DFT results

crystal, system, functional, remark, result
gas-phase dissociative electron attachment e⁻ + BMe2(SiMe3) → BMe2⁻ + SiMe3, -, PBE0-D3(BJ)//ωB97X-D3(BJ), not checked against measurements, thermochemical threshold Eth(0 K) 3.59 eV
bare AlN(10-10) slab, "etch step *AlCl + Cl2(g) → *AlCl-Cl + Cl (on 1 Al), where Cl is shared with Al (Cl2 splitting its Cl-Cl bond; once the site has reacted with 1 Cl2), 0.93 nm² cell", HSE06-D3(BJ)//r²SCAN+rVV10, its electronic state is in doubt; the saddle covers only a later part of the step, "theoretical band gap of the thin slab at the transition state, including surface states 1.26 eV"
Cl at an interstitial site in amorphous Ga-Zn oxide (Ga:Zn = 1:2 at. ratio), mean over sites, HISS, a learned potential made the glass; not checked against measurements; a lower hop is often missed; one hop doesn't show how mobile it is, minimum migration barrier for a single Cl hop in the -1 charge state 0.90 eV
wz-AlN with a cation-site Fe concentration of 8.33%, "stress-free, one quasi-random Al44Fe4N48 cell", r²SCAN+rVV10, this method missed its lab check, "thickness-extensional coupling factor squared, k_t² 6.1 %"